Computed values

compound, space group, system, functional, remark, result
MgMnSi (magnesium manganese silicide), No. 129, +2.4% uniaxial strain along [001], LDA, -, electronic density of states near the Fermi level (within about 0.2 eV) 0.481 states/eV per atom; spin polarisation near the Fermi level -14.99 %; max. atomic spin moment ms 2.123 μ_B
Ga2AlN2Sb, No. 186, -, rev-vdW-DF2, -, atomic volume 16 Å³/atom
MnTeS2, R-3m, +1% biaxial strain in the (0001) plane, PBEsol, -, electronic density of states near the Fermi level (within about 0.2 eV) 0.734 states/eV per atom; average vF 3.701 10⁵ m/s; spin polarisation near the Fermi level -40.56 %; max. atomic spin moment ms 2.091 μ_B; magnetocrystalline anisotropy energy density (positive for an easy axis) -1.133 MJ/m³; orbital contribution to the magnetic moment of the most magnetic element 0.010 μ_B
ScHfFeGe2 (scandium hafnium iron germanide), No. 12, -, HSE06, -, calculated energy band gap 0.0 eV
MgPbHg6Se8 (magnesium lead mercury selenide), No. 6, -, r2SCAN, -, electron effective mass 0.20 m_e
Rh7Au2 intermetallic, No. 162, -, vdW-DF-cx, -, calculated energy band gap 0.0 eV
HfCoGe, Pnma, -, r2SCAN, -, formation energy from the elements -0.6 eV atom⁻¹
WNi4Pd2Zn intermetallic, No. 115, -, PBEsol, -, atomic volume 12 Å³/atom
Rb4CuAu3O8 (rubidium copper gold oxide), No. 8, at 2 GPa, PBEsol, doubtful: two programs disagree under PBEsol, calculated lowest direct band-gap energy E_dir 0.641 eV
TaCoNi2 intermetallic, No. 123, -, SevenNet-l3i5 (machine-learned potential), -, softest optical mode frequency at q = 0 (negative if unstable) 121.3 cm-1
SrMnPb intermetallic, No. 129, -, HISS, not the ground state, electronic density of states near the Fermi level (within about 0.2 eV) 0.163 states/eV per atom; spin polarisation near the Fermi level -36.84 %; max. atomic spin moment ms 4.641 μ_B
Mo2Co3Si4 (molybdenum cobalt silicide), No. 44, +3.6% biaxial strain in the (001) plane, MACE-MPA-0 (machine-learned potential), -, atomic volume 14 Å³/atom
CuZnHgBS4, No. 82, -, PBEsol, -, electron effective mass 0.17 m_e
TiW3S4Se4, No. 156, -, r2SCAN+D3(BJ), -, elastic stiffness c33 51.90 GPa; elastic stiffness c44 13.12 GPa; ν (Hill average) 0.234
Sc4RuCo, I422, at 4 GPa, r2SCAN+SOC, -, electronic density of states near the Fermi level (within about 0.2 eV) 0.895 states/eV per atom
3R-CuInO2, -, -0.5% uniaxial strain along [1-100], PBEsol, doubtful, average high-frequency dielectric constant 5.520; polarization-averaged long-wavelength refractive index 2.349
BaSrZr3O8 (barium strontium zirconium oxide), No. 8, -, r2SCAN+rVV10, -, atomic volume 16 Å³/atom
Sc3GeN2, No. 194, -, SCAN+rVV10, -, electronic density of states near the Fermi level (within about 0.4 eV) 0.197 states/eV per atom
AgZnNbO4, I-4, -, PBEsol, -, electron effective mass 0.61 m_e
Cr5B3 (chromium boride), No. 140, +1.12% shear strain between [001] and [100], HSE06, -, electronic density of states near the Fermi level (within about 0.4 eV) 0.518 states/eV per atom; E(ε) − E(0) 0.825 meV/atom; shear stress σs 2.663 GPa
ZrPtGe4 (zirconium platinum germanide), No. 10, -, PET-OMat-S (machine-learned potential), -, formation energy from the elements -0.1 eV atom⁻¹
VMo2O8, P-3m1, -, PBEsol, -, atomic volume 15 Å³/atom
ordered Al0.75Ga0.25PS3Se, No. 1, "+1% biaxial strain in the (001) plane, other dimensions held", PBEsol, -, mh* (harmonic average over directions) 0.819 m_e; E(ε) − E(0) 0.721 meV/atom; ⟨σ∥⟩ (tension positive) 0.593 GPa
IrCu3 intermetallic, No. 12, -, r2SCAN, -, mean bond length between the Cu site and its 12 nearest neighbours 2.596 Å